First-principles data

[r²SCAN] Ga2Al2GeO8 in C2/m, neutral O vacancy (next to 1 Al and 2 Ga), 39-atom cell: mean outward shift of the defect site's first shell of neighbours = -0.082 Å, largest shift of a host atom = 0.244 Å